r²SCAN+U+rVV10 predicts that TlFe2AuBr8 (P-1) has a net spin moment of 0.0 μB/atom.

r²SCAN+rVV10 predicts that Na2CeNpTe4 (P2/m) has a net spin moment of 0.6 μB/atom.

r²SCAN+U predicts that Ba₈CaY₃Cu₁₂O₂₄ (C2/m) has a net spin moment of 0.0 μB/atom.

DFT (r2SCAN) gives HfCo₂Au (P4/mmm) a net spin moment of 0.2 μB/atom.

DFT (r2SCAN) gives Fe3Pd3Pt2 (Cmmm) a net spin moment of 1.5 μB/atom.

DFT (r2SCAN) gives Mn₂GaC (R3m) a net spin moment of 0.0 μB/atom.

DFT (r2SCAN) gives V₅Mn₃ (P4/mmm) a net spin moment of 0.0 μB/atom.

r²SCAN+U+rVV10 predicts that Rb3Fe2I8 (P1) has a net spin moment of 0.0 μB/atom.

r²SCAN+rVV10 predicts that CeYGeCl2 (P3m1) has a net spin moment of 0.0 μB/atom.

r²SCAN+U predicts that Co₃(PO₄)₂·H₂O (P2₁/c) has a net spin moment of 0.0 μB/atom.

r²SCAN+rVV10 gives RbPuSnCl6 (P312) a net spin moment of 0.6 μB/atom.

DFT (r2SCAN) predicts that Ni₃Ir₂ (R3̄m) has a net spin moment of 0.7 μB/atom.

DFT (r2SCAN) predicts that Mo₂CoB₂ (P4/mbm) has a net spin moment of 0.0 μB/atom.

DFT (r2SCAN) gives Mn22GaC6 (P-1) a net spin moment of 0.0 μB/atom.

r²SCAN+rVV10 predicts that Hg₂MnTi₂S₆ (C2/m) has a net spin moment of 0.2 μB/atom.

DFT (r2SCAN) predicts that HfMn₂Ge₂ (I4/mmm) has a net spin moment of 1.0 μB/atom.

DFT (r2SCAN) gives Sc₁₀RuPd₃ (P6₃/mmc) a net spin moment of 0.1 μB/atom.

r²SCAN+U gives K₁₇Fe₅O₁₆ (Cm) a net spin moment of 0.1 μB/atom.

DFT (r2SCAN) gives Sr₂Rh₄SnBi₃ (P4̄m2) a net spin moment of 0.1 μB/atom.

DFT (r2SCAN) predicts that Ni3Pt (I4/mmm) has a net spin moment of 0.7 μB/atom. In the lab, Ni0.75Pt0.25 (alloy) shows a saturation moment per atom of 0.44 μB.

DFT (r2SCAN) gives Ag₃InF₈ (P1) a net spin moment of 0.0 μB/atom.

r²SCAN+U+rVV10 predicts that KTiCl₃ (P1) has a net spin moment of 0.0 μB/atom.

DFT (r2SCAN) gives Gd3Ru (Pnma) a net spin moment of 5.7 μB/atom.

r²SCAN+rVV10 predicts that Tl₃Sc₃US₈ (R3̄m) has a net spin moment of 0.0 μB/atom.